{"compound": "La2GaN3", "space_group": "C2/c", "system": "(001) surface, 11.9 Å film", "method": "HISS", "theoretical energy gap [eV]": 2.96}
{"compound": "orthorhombic In₂Al₅GaSb₂As₆", "space_group": "Fmm2, orthorhombic", "method": "PET-OMat-S (machine-learned potential)", "mean atomic volume [Å3/atom]": 26.6}
{"compound": "HfZrMoZn", "space_group": "P4mm", "system": "(110) surface, 9.5 Å film", "method": "DFT (r2SCAN)", "specific surface energy [J/m²]": 2.00}
{"compound": "NbCoCuIn", "space_group": "F-43m", "system": "(110) surface, 10.8 Å film", "method": "vdW-DF-cx", "remark": "doubtful: it includes the strain energy of another functional's geometry", "specific surface energy [J/m²]": 2.08}
{"compound": "NbVO5", "space_group": "P21/m", "method": "DFT (r2SCAN)", "mean atomic volume [Å3/atom]": 13.1}
{"compound": "thortveitite-type Ca₂As₂O₇", "method": "r2SCAN-L", "theoretical min. direct gap [eV]": 4.093}
{"compound": "HfZrSe3Te", "space_group": "Pm", "system": "neutral Se-on-Te antisite (next to 1 Hf and 2 Zr), 24-atom cell, from the pure elements", "method": "PET-OMat-S+D3(BJ) (machine-learned potential)", "formation enthalpy [eV]": -0.71}
{"compound": "monoclinic SrAu₂SnSe₂S₂", "space_group": "C2, monoclinic", "method": "DFT (r2SCAN)", "remark": "doubtful: it relaxed to a cell whose proportions differ from the given one's by over 8%", "effective mass of electrons [mₑ]": 0.48}
{"compound": "InAu7Ge2", "space_group": "I4/mmm", "method": "MACE-MPA-0 (machine-learned potential)", "remark": "without LO-TO splitting", "highest phonon wavenumber at q = 0 (without LO–TO splitting) [cm^-1]": 145}
{"compound": "BaInSnH", "space_group": "P3m1", "system": "Si substituting for In, 1 in 9", "method": "hybrid DFT (HSE06)", "theoretical largest energy gap near the Fermi level [eV]": 0.411, "theoretical E_gap (HOMO-LUMO) [eV]": 0.000}
{"compound": "In₄NP₃", "system": "slab cut parallel to the (11-20) plane, ~10 Å thick, outermost P replaced by Sb", "method": "DFT-PBEsol", "conduction band minimum below the vacuum level [eV]": 4.29}
{"compound": "orthorhombic Ti₄Ru₃Cu", "space_group": "Pmmm, orthorhombic", "system": "hafnium substituting for titanium (next to 4 Cu and 4 Ru), 1/16 substitution", "method": "DFT (r2SCAN)", "N(E) within ~0.4 eV of EF [states/eV per atom]": 0.566}